Calculated properties

Calculations on NH3 adsorbed on Mo(111) (1.2 nm² surface supercell) with r²SCAN+rVV10//rev-vdW-DF2 yield a mean adsorption energy per adsorbate (negative if bound) (0.8 per nm²) of -1.20 eV, a mean adsorption energy per adsorbate (negative if bound) (3.3 per nm²) of -1.08 eV, a mean adsorption energy per adsorbate (negative if bound) (5.8 per nm²) of -0.92 eV, a mean adsorption energy per adsorbate (negative if bound) (7.5 per nm²) of -0.80 eV and a mean adsorption energy per adsorbate (negative if bound) (9.2 per nm²) of -0.68 eV.
Calculations on an adlayer of PhEt on Ru(10-15) (1.35 nm² cell, PhEt: ethylbenzene) with rev-vdW-DF2 (remark: not checked against measurements; a forced packing, past saturation) yield a mean adsorption energy per adsorbate (negative if bound) (4.4 per nm²) of -0.34 eV.
With rev-vdW-DF2, we obtain for PF3 adsorbed on Ir(111) (1.03 nm² surface supercell) a mean adsorption energy per adsorbate (negative if bound) (6.8 per nm²) of -1.22 eV.
Calculations on an adlayer of NO on Al/Rh-terminated RhAl(110) (1.01 nm² cell) with optB88-vdW//rev-vdW-DF2 (remark: not checked against measurements; at best metastable in rev-vdW-DF2) yield a mean adsorption energy per adsorbate (negative if bound) (15.8 per nm²) of -1.06 eV.
With rev-vdW-DF2, we obtain for C2H4 adsorbed on Rh(111) (1.01 nm² surface supercell) (remark: a forced packing, past saturation) a mean adsorption energy per adsorbate (negative if bound) (7.0 per nm²) of -0.78 eV and a mean adsorption energy per adsorbate (negative if bound) (7.9 per nm²) of -0.25 eV.
With optB88-vdW//rev-vdW-DF2, we obtain for CH3 adsorbed on W(110) (1.14 nm² surface supercell) (remark: at best metastable in rev-vdW-DF2; a forced packing, past saturation) a mean adsorption energy per adsorbate (negative if bound) (14.1 per nm²) of -1.19 eV.
With optB88-vdW//rev-vdW-DF2, we obtain for Al-terminated Al3Ta(110) with an adlayer of CO (1.4 nm² surface supercell) (remark: not checked against measurements) a mean adsorption energy per adsorbate (negative if bound) (0.7 per nm²) of -0.90 eV, a mean adsorption energy per adsorbate (negative if bound) (2.2 per nm²) of -0.85 eV, a mean adsorption energy per adsorbate (negative if bound) (4.3 per nm²) of -0.78 eV, a mean adsorption energy per adsorbate (negative if bound) (6.5 per nm²) of -0.80 eV, a mean adsorption energy per adsorbate (negative if bound) (8.6 per nm²) of -0.78 eV and a mean adsorption energy per adsorbate (negative if bound) (10.8 per nm²) of -0.76 eV.
Calculations on an adlayer of tmeda on Si-terminated CoSi2(111) (1.49 nm² cell, tmeda: tetramethylethylenediamine) with rev-vdW-DF2 (remark: not checked against measurements; lies above a mixture of thinner and denser layers in rev-vdW-DF2) yield a mean adsorption energy per adsorbate (negative if bound) (2.0 per nm²) of -1.30 eV.
Calculations on C6H6 adsorbed on Si-terminated tetragonal MoSi2(112) (1.24 nm² surface supercell) with optB88-vdW//rev-vdW-DF2 (remark: not checked against measurements; the surface itself rearranges; at best metastable in rev-vdW-DF2; a forced packing, past saturation; lies above a mixture of thinner and denser layers in rev-vdW-DF2) yield a mean adsorption energy per adsorbate (negative if bound) (2.4 per nm²) of 0.73 eV.
Calculations on Si-terminated Mo5Si3(110) with an adlayer of CH3 (1.01 nm² surface supercell) with r²SCAN+rVV10//rev-vdW-DF2 (remark: not checked against measurements; a forced packing, past saturation) yield a mean adsorption energy per adsorbate (negative if bound) (11.9 per nm²) of -1.48 eV.
Calculations on a layer of adsorbed C6H6 on Si/Ti-terminated C54-phase TiSi2(131) (lattice parameters a < b < c) (1.84 nm² surface supercell) with RPBE//rev-vdW-DF2 (remark: not checked against measurements; at best metastable in rev-vdW-DF2; a forced packing, past saturation) yield a mean adsorption energy per adsorbate (negative if bound) (3.3 per nm²) of 0.69 eV.
With rev-vdW-DF2, we obtain for an adlayer of CO on Co/Si-terminated CoSi(100) (1.17 nm² cell) (remark: not checked against measurements) a mean adsorption energy per adsorbate (negative if bound) (0.9 per nm²) of -2.08 eV, a mean adsorption energy per adsorbate (negative if bound) (3.4 per nm²) of -2.09 eV, a mean adsorption energy per adsorbate (negative if bound) (5.1 per nm²) of -2.09 eV, a mean adsorption energy per adsorbate (negative if bound) (6.0 per nm²) of -1.89 eV, a mean adsorption energy per adsorbate (negative if bound) (8.5 per nm²) of -1.47 eV and a mean adsorption energy per adsorbate (negative if bound) (10.2 per nm²) of -1.29 eV.